- AuNi4 (R-3m, #166), under 8 GPa: r2SCAN meta-GGA (remark: without LO-TO splitting) highest phonon wavenumber at q = 0 (without LO–TO splitting) 306 cm-1
- SnPb3O6 (R-3, #148): DFT (PBEsol) bulk modulus K 105 GPa
- AlB2P3 (P3m1, #156): HSE06 hybrid DFT lowest Γ-point phonon frequency excluding acoustic modes (imaginary reported as negative) 121.7 cm-1
- SnMg2GeN4 (Pmn21, #31), -1.5% axial strain in the [100] direction: r2SCAN meta-GGA (remark: without LO-TO splitting) highest phonon wavenumber at q = 0 (without LO–TO splitting) 737 cm-1